OH-terminated amorphous Ta2O5 (4.7 OH nm⁻²), N atom (in C4H12N2Ti; bonded to 2 C and Ti; one of 2 alike) of the adsorbed product of the step O-H* + O-Ti(NMe2)3* → (O)2Ti(NMe2)2* + HNMe2 (earlier: Ti(NMe2)4 binds at O-H and loses NMe2 as HNMe2), adsorbed at a surface density of 0.79 × 10¹⁴ per cm²; r2SCAN+rVV10 (remark: one small patch, and a learned potential made the glass; the surface is metastable, as it has a lower form; the product may have lower forms); shortest bond length N-C 1.44 Å; longest bond length N-C 1.45 Å; bond length N-Ti 1.89 Å; height above the adsorbate-free surface's top heavy atom 0.3 Å
α-cristobalite SiO2(101) surface with 4.9 F atoms per nm², N atom (bonded to 2 C and Zr; one of 3 alike) of intact adsorbed Zr(NMe2)4, adsorbed at a surface density of 0.61 × 10¹⁴ per cm²; r2SCAN+rVV10 (remark: at best metastable, as a reacted form is lower); shortest bond length N-C 1.44 Å; longest bond length N-C 1.45 Å; bond length N-Zr 2.03 Å; height above the adsorbate-free surface's top heavy atom 2.3 Å
bare Rh(111) surface, N atom (in C4H10NSi; bonded to 2 C and Si) of reacted SiH3(NEt2) (split into C4H10NSi (on Rh) and 3 × H (on Rh)), adsorbed at a surface density of 1.01 × 10¹⁴ per cm²; r2SCAN+rVV10 (remark: other products may be lower); shortest bond length N-C 1.46 Å; longest bond length N-C 1.47 Å; bond length N-Si 1.69 Å; height above the adsorbate-free surface's top heavy atom 3.4 Å
(2×1)-reconstructed Si(100) surface with one Si–OH and one Si–H per dimer, all Si–OH on the same side of the row, N atom (in a molecule with no bond to the surface; bonded to 3 C; one of 2 alike) of intact adsorbed 1,3-dimethylimidazol-2-ylidene, adsorbed at a surface density of 0.85 × 10¹⁴ per cm²; r2SCAN+rVV10 (remark: the surface is metastable, as it has a lower form; at best metastable, as a reacted form is lower); shortest bond length N-C 1.36 Å; longest bond length N-C 1.45 Å; height above the adsorbate-free surface's top heavy atom 2.6 Å
clean β-Ga2O3(010) surface, N atom (in C2H6N; bonded to 2 C, and to Ga of the surface) of reacted SiH(NMe2)3 (split into C4H12N2Si (on Ga and O), H (on Ga) and C2H6N (on Ga)), adsorbed at a surface density of 0.73 × 10¹⁴ per cm²; r2SCAN+rVV10 (remark: the surface is metastable, as it has a lower form; other products may be lower); shortest bond length N-C 1.40 Å; longest bond length N-C 1.46 Å; bond length N-Ga (to the surface) 1.89 Å; height above the adsorbate-free surface's top heavy atom 1.7 Å